Calculated properties

| Formula | Space group | Case | Functional | Result |
|---|---|---|---|---|
| ScInAl2N4 | #115 | - | PET-OMat-S+D3(BJ) (machine-learned potential) | volume 12.6 Å³ per atom |
| CaScZn4 | #47 | +2% (001) biaxial strain, out-of-plane dimension fixed | r²SCAN | calculated band gap 0.00 eV |